Calculations on Bi2 Ca3 Ge3 O12 (space group No. 230) with derived from HSE06, and from the study of self-trapping (r²SCAN, with the carrier's self-interaction removed), with any spin-orbit correction yield a calculated energy gap, corrected for any spin-orbit coupling, minus the depth of the self-trapped hole (STH) state measured from the VBM of 2.29 eV.
Calculations on Ag2 Ge1 Se4 Sr1(010) (space group No. 23) with r²SCAN+rVV10 yield an IP of 5.31 eV.
With DFT-HSE06, we obtain for La1 O6 Sb1 Sn1 (space group No. 149) a calculated E_g^dir of 5.25 eV, a calculated band gap including spin-orbit coupling of 5.11 eV, a ρ_calc of 6.16 g/cc and a formation energy ΔE_cp relative to the most competing phases of -14 meV per atom.
Calculations on a (114)-oriented surface of calcium gallium germanide Ca3Ga2Ge3 (space group No. 62) with DFT-r2SCAN yield a surface energy of 0.85 J m-2.
With DFT-PBEsol, we obtain for the (010) surface of Sc2Ir3Al (space group Cmmm) a workfunction of 4.15 eV.
With DFT-r2SCAN, we obtain for the hafnium osmium antimonide HfOsSb (space group No. 216) a bulk modulus B of 166 GPa.
Calculations on dolomite-type SrSn(BO3)2(10-14) with DD-RSH-CAM, as a correction to r²SCAN (remark: about 0.8 eV more on a face of like energy) yield an electron affinity (EA) from the DD-RSH-CAM hybrid functional of 1.31 eV and an ionisation energy of the most stable surface (DD-RSH-CAM) of 9.32 eV.
Calculations on Mg1 Ni1 O6 Si2 (space group No. 15) with r²SCAN+U yield a heat of formation of -2.76 eV atom⁻¹.